Computed values

strontium rhodium palladium phosphide SrRhPdP2 (I-4m2) by r²SCAN+rVV10 → density of electronic states g(E) within roughly 0.2 eV on either side of the Fermi level 0.578 states/eV per atom
LaYPS (11-20) surface (R3m), 4.0 Å film by DFT (r2SCAN) (remark: doubtful) → density of electronic states g(E) within roughly 0.2 eV on either side of the Fermi level 0.653 states/eV per atom
NaLiBa2H6 (P4/mmm), neutral Ba-on-Li antisite, 40-atom cell by DFT (PBEsol) (remark: doubtful: the moment doesn't fit the electron count, so bands are partly filled on this k-mesh) → total magnetic moment per cell 0.778 Bohr magnetons, highest spin magnetic moment among all atomic sites 0.047 Bohr magnetons
intermetallic TaPd (P4/nmm), Al_{Pd}, 1 in 16 by DFT (r2SCAN) → density of electronic states g(E) within roughly 0.4 eV on either side of the Fermi level 0.642 states/eV per atom